Simulation summary

SrAg3GaSe4 (C2/m) was studied in DFT-r2SCAN, where its atomic volume equals 24 Å3/atom.

Within DFT-r2SCAN, BaZnAs2O5 (C2/c) is found to have a ρ_calc of 4.64 g/cc and an energy of cohesion of 4.49 eV per atom.

Within PBEsol+DMFT at 600 K, paramagnetic, ScTi₉N₉ (P1̄) is found to have an effective mass enhancement from dynamical mean-field theory of 1.18, an electronic specific heat coefficient γ per formula unit from dynamical mean-field theory of 22.8 mJ/(mol K²), a largest instantaneous local magnetic moment along one axis from DMFT of 1.47 Bohr magnetons, a largest screened local moment along one axis from paramagnetic DMFT of 0.11 Bohr magnetons and a PM-state E_gap (DMFT) of 0.0 eV.

Ni₉Al₁₇O₃₄ (C2/m) was studied in r2SCAN+U (remark: the magnetic order is undecided), where its net magnetic moment μ equals 0.0 Bohr magnetons per atom.